Computed values

Ag4NaBr5 (No. 139), (001)-plane biaxial strain: -0.8%
functional: MACE-MPA-0 (machine-learned potential)
lowest optical phonon at the zone centre (negative if imaginary): 20.78 cm⁻¹